Computed values

a Ga dangling bond (backed by three N) with added O near the interface of SiO2 on the polar faces of Al0.25Ga0.75N, 0.6 Å into the Al0.25Ga0.75N from interface 1, the metal face, (0001), of Al0.25Ga0.75N against SiO2 by HSE06 (remark: one site in one model; the passivant also bonds to other atoms; this method missed its lab check) → isotropic O-17 hyperfine coupling of the atom with the most spin (charge state 0) -31.6 MHz